Relaxed structures from a DFT study of HCO adsorbed on Rh(111) precovered with 11.9 F per nm²

They can include metastable forms and reference structures, such as a clean host or a free molecule. Learned potentials proposed many of the starting structures, and made any amorphous part.

A slab (CF12HORh64), relaxed in rev-vdW-DF2 with the first 32 atoms held:
79
Lattice="10.7803 0 0 -5.3901 9.336 0 0 0 22.5" pbc="T T F"
Rh 0 1.556 6
Rh 2.695 1.556 6
Rh 5.39 1.556 6
Rh 8.085 1.556 6
Rh -1.347 3.89 6
Rh 1.347 3.89 6
Rh 4.043 3.89 6
Rh 6.738 3.89 6
Rh -2.695 6.224 6
Rh 0 6.224 6
Rh 2.695 6.224 6
Rh 5.39 6.224 6
Rh -4.043 8.558 6
Rh -1.348 8.558 6
Rh 1.348 8.558 6
Rh 4.043 8.558 6
Rh 1.347 0.778 8.2
Rh 4.043 0.778 8.2
Rh 6.738 0.778 8.2
Rh 9.433 0.778 8.2
Rh 0 3.112 8.2
Rh 2.695 3.112 8.2
Rh 5.39 3.112 8.2
Rh 8.085 3.112 8.2
Rh -1.347 5.446 8.2
Rh 1.347 5.446 8.2
Rh 4.043 5.446 8.2
Rh 6.738 5.446 8.2
Rh -2.695 7.78 8.2
Rh 0 7.78 8.2
Rh 2.695 7.78 8.2
Rh 5.39 7.78 8.2
Rh -1.352 2.349 10.348
Rh 8.084 4.665 10.347
Rh -1.346 7.005 10.346
Rh 1.333 6.998 10.347
Rh 0.012 0.003 10.434
Rh 8.075 0.006 10.431
Rh 1.335 2.344 10.407
Rh 4.044 2.333 10.378
Rh 6.745 2.344 10.392
Rh -0.018 4.679 10.36
Rh 2.68 4.674 10.407
Rh 5.395 4.664 10.413
Rh -4.03 6.995 10.38
Rh 4.046 6.99 10.434
Rh -2.69 9.334 10.412
Rh -0.005 9.325 10.393
Rh 0.029 1.562 12.548
Rh 8.049 1.567 12.53
Rh -1.36 3.9 12.486
Rh 1.369 3.877 12.521
Rh 6.695 3.877 12.547
Rh -2.682 6.216 12.483
Rh -0.014 6.23 12.485
Rh 2.705 6.195 12.548
Rh -1.358 8.601 12.546
Rh 1.32 8.583 12.529
Rh 4.051 8.553 12.499
Rh 2.707 1.576 12.551
Rh 4.031 3.869 12.552
Rh 5.39 6.157 12.569
Rh -3.985 8.591 12.568
Rh 5.39 1.555 12.666
F 9.496 0.766 14.085
F 0.208 2.99 14.117
F 7.932 2.96 14.134
F 1.554 5.328 14.116
F -1.544 5.551 14.104
F 2.737 7.73 14.085
F 5.473 7.732 14.071
F 0.054 7.979 14.131
F 6.2 5.136 14.201
F -2.695 8.398 14.201
C 5.535 1.47 14.532
F 2.676 1.801 14.635
F 3.818 3.782 14.638
H 3.206 2.818 14.775
O 5.653 1.401 15.665

A slab (CF12HORh64), relaxed in rev-vdW-DF2 with the first 32 atoms held:
79
Lattice="10.7803 0 0 -5.3901 9.336 0 0 0 22.5" pbc="T T F"
Rh 0 1.556 6
Rh 2.695 1.556 6
Rh 5.39 1.556 6
Rh 8.085 1.556 6
Rh -1.347 3.89 6
Rh 1.347 3.89 6
Rh 4.043 3.89 6
Rh 6.738 3.89 6
Rh -2.695 6.224 6
Rh 0 6.224 6
Rh 2.695 6.224 6
Rh 5.39 6.224 6
Rh -4.043 8.558 6
Rh -1.348 8.558 6
Rh 1.348 8.558 6
Rh 4.043 8.558 6
Rh 1.347 0.778 8.2
Rh 4.043 0.778 8.2
Rh 6.738 0.778 8.2
Rh 9.433 0.778 8.2
Rh 0 3.112 8.2
Rh 2.695 3.112 8.2
Rh 5.39 3.112 8.2
Rh 8.085 3.112 8.2
Rh -1.347 5.446 8.2
Rh 1.347 5.446 8.2
Rh 4.043 5.446 8.2
Rh 6.738 5.446 8.2
Rh -2.695 7.78 8.2
Rh 0 7.78 8.2
Rh 2.695 7.78 8.2
Rh 5.39 7.78 8.2
Rh -1.347 7.003 10.342
Rh 2.69 0.01 10.356
Rh 8.076 0.004 10.368
Rh 10.769 -0.001 10.423
Rh 4.044 2.323 10.399
Rh 6.729 2.324 10.39
Rh 9.429 2.338 10.384
Rh 1.336 2.351 10.414
Rh -2.685 4.676 10.381
Rh -0.012 4.658 10.395
Rh 2.685 4.658 10.408
Rh 5.389 4.655 10.4
Rh 1.336 6.994 10.367
Rh 4.018 6.994 10.408
Rh 6.723 7.001 10.356
Rh -0.006 9.324 10.409
Rh 2.7 1.544 12.526
Rh 5.393 1.526 12.549
Rh 8.072 1.547 12.51
Rh 6.746 3.894 12.527
Rh -2.704 6.234 12.496
Rh 2.704 6.184 12.535
Rh 5.391 6.205 12.531
Rh -0.036 6.253 12.509
Rh -4.041 8.547 12.503
Rh -1.334 8.562 12.522
Rh 1.317 8.556 12.523
Rh 0.019 1.51 12.563
Rh -1.409 3.94 12.568
Rh 1.396 3.909 12.569
Rh 4.11 3.859 12.58
Rh 4.057 8.541 12.575
F -0.04 3.096 14.05
F -2.715 7.838 14.066
F 2.562 7.991 14.103
F 10.528 0.126 14.178
F 7.982 4.277 14.178
F 1.995 5.137 14.189
F 2.478 1.412 14.423
F 8.146 1.539 14.406
F -0.361 6.377 14.393
F 5.349 1.204 14.452
F 5.418 6.287 14.45
O 4.005 3.673 14.687
C 4.668 3.494 15.681
F 5.969 3.64 15.723
H 4.229 3.214 16.65

A slab (CF12HORh64), relaxed in rev-vdW-DF2 with the first 32 atoms held:
79
Lattice="10.7803 0 0 -5.3901 9.336 0 0 0 22.5" pbc="T T F"
Rh 0 1.556 6
Rh 2.695 1.556 6
Rh 5.39 1.556 6
Rh 8.085 1.556 6
Rh -1.347 3.89 6
Rh 1.347 3.89 6
Rh 4.043 3.89 6
Rh 6.738 3.89 6
Rh -2.695 6.224 6
Rh 0 6.224 6
Rh 2.695 6.224 6
Rh 5.39 6.224 6
Rh -4.043 8.558 6
Rh -1.348 8.558 6
Rh 1.348 8.558 6
Rh 4.043 8.558 6
Rh 1.347 0.778 8.2
Rh 4.043 0.778 8.2
Rh 6.738 0.778 8.2
Rh 9.433 0.778 8.2
Rh 0 3.112 8.2
Rh 2.695 3.112 8.2
Rh 5.39 3.112 8.2
Rh 8.085 3.112 8.2
Rh -1.347 5.446 8.2
Rh 1.347 5.446 8.2
Rh 4.043 5.446 8.2
Rh 6.738 5.446 8.2
Rh -2.695 7.78 8.2
Rh 0 7.78 8.2
Rh 2.695 7.78 8.2
Rh 5.39 7.78 8.2
Rh 8.08 0.001 10.432
Rh -1.352 2.342 10.403
Rh 1.345 2.32 10.388
Rh 4.027 2.32 10.361
Rh 6.737 2.344 10.367
Rh -2.697 4.674 10.364
Rh 0.018 4.654 10.37
Rh 2.699 4.651 10.399
Rh 5.373 4.653 10.361
Rh -1.321 6.981 10.386
Rh 1.353 6.981 10.43
Rh 4.013 6.992 10.37
Rh 6.724 6.977 10.389
Rh -2.694 9.297 10.408
Rh 0.008 9.318 10.397
Rh 5.381 9.321 10.422
Rh 2.688 1.535 12.522
Rh -0.015 1.593 12.534
Rh 8.051 1.636 12.548
Rh 1.363 3.849 12.528
Rh -1.353 3.876 12.513
Rh 6.737 3.927 12.505
Rh -2.728 6.187 12.508
Rh 5.372 6.209 12.499
Rh -4.054 8.581 12.543
Rh -1.3 8.597 12.541
Rh 5.364 1.635 12.616
Rh 4.043 3.851 12.56
Rh 0.023 6.211 12.566
Rh 2.703 6.216 12.616
Rh 4.028 8.635 12.607
Rh 1.327 8.689 12.607
F -1.27 5.229 14.095
F -2.711 7.681 14.052
F 5.446 8.325 14.149
F 4.129 5.965 14.153
F 1.288 6.345 14.17
F 2.73 8.495 14.184
F -0.087 8.668 14.236
F 2.677 1.195 14.414
F -0.118 1.665 14.418
F 7.904 1.792 14.448
F 1.467 3.814 14.415
F 6.836 4.383 14.377
C 5.015 2.264 14.458
O 4.374 3.292 14.601
H 5.415 1.655 15.296

A slab (CF12HORh64), relaxed in rev-vdW-DF2 with the first 32 atoms held:
79
Lattice="10.7803 0 0 -5.3901 9.336 0 0 0 22.5" pbc="T T F"
Rh 0 1.556 6
Rh 2.695 1.556 6
Rh 5.39 1.556 6
Rh 8.085 1.556 6
Rh -1.347 3.89 6
Rh 1.347 3.89 6
Rh 4.043 3.89 6
Rh 6.738 3.89 6
Rh -2.695 6.224 6
Rh 0 6.224 6
Rh 2.695 6.224 6
Rh 5.39 6.224 6
Rh -4.043 8.558 6
Rh -1.348 8.558 6
Rh 1.348 8.558 6
Rh 4.043 8.558 6
Rh 1.347 0.778 8.2
Rh 4.043 0.778 8.2
Rh 6.738 0.778 8.2
Rh 9.433 0.778 8.2
Rh 0 3.112 8.2
Rh 2.695 3.112 8.2
Rh 5.39 3.112 8.2
Rh 8.085 3.112 8.2
Rh -1.347 5.446 8.2
Rh 1.347 5.446 8.2
Rh 4.043 5.446 8.2
Rh 6.738 5.446 8.2
Rh -2.695 7.78 8.2
Rh 0 7.78 8.2
Rh 2.695 7.78 8.2
Rh 5.39 7.78 8.2
Rh -0.006 4.672 10.342
Rh 2.715 0.025 10.389
Rh 5.386 0.004 10.389
Rh 8.062 0.001 10.363
Rh 10.765 0.025 10.365
Rh -1.342 2.346 10.424
Rh 4.035 2.343 10.384
Rh 6.738 2.332 10.39
Rh 1.35 2.357 10.398
Rh 5.403 4.638 10.388
Rh -2.682 4.653 10.403
Rh 2.683 4.673 10.416
Rh -4.013 7.011 10.368
Rh -1.345 6.998 10.424
Rh 1.322 6.998 10.407
Rh 4.04 6.969 10.361
Rh 2.707 1.578 12.527
Rh -1.377 3.863 12.546
Rh 1.368 3.889 12.537
Rh 4.055 3.901 12.54
Rh 6.744 3.853 12.532
Rh 5.417 6.225 12.489
Rh 4.034 8.531 12.469
Rh -4.058 8.582 12.497
Rh -1.349 8.579 12.55
Rh 1.326 8.578 12.536
Rh -0.033 1.455 12.584
Rh 8.073 1.532 12.555
Rh -2.776 6.305 12.586
Rh -0.004 6.271 12.554
Rh 2.794 6.256 12.569
Rh 5.375 1.567 12.667
F -1.405 5.472 14.049
F -0.037 3.044 14.064
F 1.371 5.538 14.063
F 0.523 0.137 14.181
F 6.587 6.434 14.185
F 3.65 7.427 14.178
F 2.584 1.74 14.42
F 6.969 3.794 14.427
F 4.003 4.178 14.43
F -1.453 8.432 14.451
F 8.203 1.172 14.611
C 5.27 1.647 14.56
F 1.425 8.683 14.609
H 7.548 0.226 14.754
O 5.233 1.682 15.695

A slab (CF12HORh64), relaxed in rev-vdW-DF2 with the first 32 atoms held:
79
Lattice="10.7803 0 0 -5.3901 9.336 0 0 0 22.5" pbc="T T F"
Rh 0 1.556 6
Rh 2.695 1.556 6
Rh 5.39 1.556 6
Rh 8.085 1.556 6
Rh -1.347 3.89 6
Rh 1.347 3.89 6
Rh 4.043 3.89 6
Rh 6.738 3.89 6
Rh -2.695 6.224 6
Rh 0 6.224 6
Rh 2.695 6.224 6
Rh 5.39 6.224 6
Rh -4.043 8.558 6
Rh -1.348 8.558 6
Rh 1.348 8.558 6
Rh 4.043 8.558 6
Rh 1.347 0.778 8.2
Rh 4.043 0.778 8.2
Rh 6.738 0.778 8.2
Rh 9.433 0.778 8.2
Rh 0 3.112 8.2
Rh 2.695 3.112 8.2
Rh 5.39 3.112 8.2
Rh 8.085 3.112 8.2
Rh -1.347 5.446 8.2
Rh 1.347 5.446 8.2
Rh 4.043 5.446 8.2
Rh 6.738 5.446 8.2
Rh -2.695 7.78 8.2
Rh 0 7.78 8.2
Rh 2.695 7.78 8.2
Rh 5.39 7.78 8.2
Rh 6.735 7.002 10.337
Rh 0.016 0.009 10.381
Rh 2.683 0.002 10.388
Rh 8.108 0.004 10.383
Rh 4.017 2.341 10.382
Rh 6.723 2.349 10.381
Rh -1.334 2.359 10.391
Rh 1.347 2.353 10.386
Rh -2.69 4.689 10.405
Rh -0.004 4.683 10.39
Rh 2.696 4.674 10.393
Rh 5.397 4.675 10.425
Rh -1.357 7.013 10.427
Rh 1.357 6.982 10.397
Rh 4.05 6.983 10.386
Rh 0 9.31 10.37
Rh 5.382 1.537 12.489
Rh 8.097 1.546 12.522
Rh -0.01 1.57 12.549
Rh 2.662 1.579 12.546
Rh -1.325 3.902 12.53
Rh 4.035 3.867 12.542
Rh -2.678 6.222 12.538
Rh 0.009 6.24 12.548
Rh 2.7 6.214 12.54
Rh 5.353 6.22 12.545
Rh -4.056 8.597 12.513
Rh 1.405 8.558 12.507
Rh 4.023 8.605 12.516
Rh 6.717 3.783 12.594
Rh -1.263 8.598 12.577
Rh 1.345 3.908 12.668
F 6.729 5.386 14.052
F -2.714 7.833 14.053
F 5.223 7.854 14.08
F 4.748 0.534 14.165
F 7.27 2.453 14.18
F 4.21 3.757 14.439
F -1.408 3.99 14.429
F 2.883 6.265 14.433
F -0.116 6.437 14.438
F 1.847 8.782 14.359
F 0.047 1.388 14.585
C 1.338 4.022 14.561
F 2.347 1.376 14.653
H 1.275 1.347 14.773
O 1.34 4.067 15.697
